{"compound": "KLaZrSnO6", "space_group": "I-4", "method": "MACE-MPA-0 (machine-learned potential)", "remark": "doubtful: the cell and its end members may not have kept one structure", "energy relative to the composition-weighted average of KLaSn2O6 and KLaZr2O6 in their I-42m forms [meV/atom]": -13.31}